Simulation summary

PBE run on (001) VSi2 surface (space group Fddd, No. 70), 12.5 Å slab (remark: doubtful: it includes the strain energy of another functional's geometry) finished: surface energy = 1.9 J/m2
PBEsol run on MgSi2 (space group R-3m, No. 166), neutral interstitial oxygen, simulation box of 48 atoms finished: largest shift of a host atom = 0.271 Å
PBE run on InGaY2N4 (space group P-42m, No. 111), neutral indium vacancy defect, simulation box of 32 atoms finished: mean outward shift of the defect site's first shell of neighbours = 0.318 Å, largest shift of a host atom = 0.349 Å
PBEsol run on HfSe2, two-dimensional crystal, with +1% equibiaxial strain applied in the sheet plane finished: ionization potential = 5.6 eV
PBEsol run on ordered Mg0.25Zn0.75O (space group Pm, No. 6) finished: electron effective mass = 0.20 m_e
PBEsol run on CdB4Sn (space group Pmmm, No. 47) finished: density of states within about 0.4 eV of the Fermi level = 0.278 states/eV per atom
PBE+D3(BJ) run on MoVS4 (space group Pmma, No. 51), two-dimensional crystal, thickness 1 layer finished: work function = 5.9 eV
PBE+D3 run on (100) Mg2SnO4 surface (space group Pbam, No. 55), 10.4 Å slab finished: ionization potential = 6.5 eV